DFT results

PBEsol0 gives rhombohedral KSnAs (space group R3m, no. 160) a theoretical minimum direct energy gap of 1.607 eV.

HSE06 hybrid DFT gives monoclinic BaPdO$_3$ (space group C2/m, no. 12) a theoretical minimum direct energy gap of 3.435 eV.

SOGGA11 predicts that trigonal BaTiP$_2$O$_8$ (space group P$\bar{3}$m1, no. 164) has a theoretical minimum direct energy gap of 2.402 eV.

MN15 gives tetragonal Mg$_2$AuGaSe$_4$ (space group I$\bar{4}$2m, no. 121) a theoretical minimum direct energy gap of 3.260 eV.